Ba₃P₄Sn (Pnma) by r2SCAN+rVV10 => volume 29.4 Å3/atom
BiBr₆InK₂ (R3) by r2SCAN+rVV10 => Bi–Br nearest-neighbor distance 2.87 Å, In–Br nearest-neighbor distance 3.12 Å, K–Br nearest-neighbor distance 3.25 Å
BaGe₂La₂S₈ (Cc) by r2SCAN+rVV10 => E_form -1.62 eV per atom
Nd₃O₇Sb (Cmcm) by HSE06 (remark: 4f levels left out) => calculated bandgap energy 4.45 eV